AM05 run on Hg2SiTe4 in I-42m finished: mean atomic volume = 34.1 Å3/atom
GFN1-xTB (tight binding) run on In3Ga2N4As in I-4m2 finished: mean atomic volume = 16.9 Å3/atom